[r2SCAN+D3(BJ)] indium gallium zinc oxide(11-20) (space group R3m, no. 160), 6.6 Å slab: electron affinity χ = 4.4 eV
[HSE06@PBE] α-cristobalite SiO2 (space group P41212), (001) surface, 8.7 Å film: electron affinity χ = 4.0 eV [experimental value: SiO2 (amorphous): electron affinity = 0.9 eV (298 K)]
[r2SCAN+rVV10] rock-salt magnesium monoxide(110), 9.0 Å slab: electron affinity χ = 2.4 eV [experimental value: MgO (Fm-3m): electron affinity = 1 eV]
[DFT-r2SCAN] TlBiSeTe(11-20) (space group R3m, no. 160), 6.6 Å slab: electron affinity χ = 4.1 eV
[rev-vdW-DF2] InGa5Te6 (space group Cm, no. 8), two-dimensional structure, layer number N = 1: electron affinity χ = 3.9 eV
[DFT-PBEsol] Zn4Se2TeS(100) (space group I-42m, no. 121), 14.2 Å slab: electron affinity χ = 4.1 eV
[DFT-PBEsol] HAlO2, neutral O vacancy (4-fold site) in a sheet, 32-atom cell (remark: doubtful): electron affinity χ = 1.1 eV
[HSE06@PBE] MgZnSSe (space group P3m1), (11-20) surface, 8.1 Å film: electron affinity χ = 3.3 eV
[r2SCAN+D3(BJ)] Sn2SSe3 (space group P21/m, no. 11), two-dimensional structure, 2-layer stack: electron affinity χ = 5.3 eV
[SCAN] CdSbSe3, neutral selenium vacancy in a sheet, supercell size: 30 atoms (remark: doubtful): electron affinity χ = 4.9 eV
[DFT (LDA)] GeSiO4(001) (space group P21/c, no. 14), 9.3 Å slab: electron affinity χ = 4.9 eV
[DFT-r2SCAN] InGaAl2Sb4(010) (space group Cm, no. 8), 8.8 Å slab: electron affinity χ = 4.0 eV
[DFT-PBEsol] monoclinic zirconium(IV) oxide(010), 13.1 Å slab: electron affinity χ = 1.6 eV [experimental value: ZrO2 (phase not stated): electron affinity = 2.5 eV]
[DFT-r2SCAN] GeAs, sheet: electron affinity χ = 3.7 eV
[DFT-PBEsol] HfMoN2O2 (space group C2/m), (110) surface, 11.2 Å film: electron affinity χ = 4.5 eV
[DFT-PBEsol] MgZnO2, film with its surfaces parallel to the (110) planes, parent-cubic {100} orientation, thickness of about 8 Å, with replacement of the outermost zinc by beryllium: electron affinity χ = 3.0 eV